Simulation summary

Compound  Symmetry  Functional  Result
C18H14F4N2O2  P-1  r2SCAN+rVV10  m_h* along b 5.1 m_e
TaAgSrS4  P21/m  r2SCAN+rVV10  valence-band hole effective mass at an angle of 14° to the reciprocal axis a* 0.90 m_e; m_h* along b 3.1 m_e; hole effective mass m_h* at 14° from [001] 4.2 m_e
CaSnO3  R-3  DFT-r2SCAN  valence-band hole effective mass within the ab plane 3.4 m_e; hole effective mass along [001] 4.1 m_e
Ba2InGaO5  Imma  DFT-r2SCAN  effective mass of holes in the a direction 0.41 m_e; hole effective mass along [001] 0.62 m_e
K2H2S  I4/mmm  DFT-r2SCAN  valence-band hole effective mass within the ab plane 6.0 m_e; hole effective mass along [001] 2.4 m_e
Au3FrSe2  P-3m1  r2SCAN+rVV10  valence-band hole effective mass within the ab plane 0.57 m_e; hole effective mass along [001] 1.3 m_e
Na2ClF  P4/nmm  DFT-r2SCAN  valence-band hole effective mass within the ab plane 3.5 m_e; hole effective mass along [001] 32 m_e
BiAgRb2F6  P21/c  DFT-r2SCAN  out-of-plane hole effective mass (⊥ ab) 0.75 m_e; m_h* along b 1.6 m_e; effective mass of holes in the a direction 1.6 m_e
CdPbF6  R-3  DFT-r2SCAN  valence-band hole effective mass within the ab plane 2.8 m_e; hole effective mass along [001] 1.7 m_e
MnTa2O6 (manganese(II) tantalate)  P-31m  r2SCAN+U  valence-band hole effective mass within the ab plane 2.9 m_e; hole effective mass along [001] 6.6 m_e
Ba2PO4I  P21/c  DFT-r2SCAN  m_h* along b 1.3 m_e; hole effective mass along [001] 5.7 m_e; m_h* normal to the bc plane 42 m_e
MoCoSr2O6  C2/m  r2SCAN+U  hole effective mass m_h* at 13° from [100] 3.5 m_e; m_h* along b 7.5 m_e; m* of holes at 13° from the normal to (001) 9.5 m_e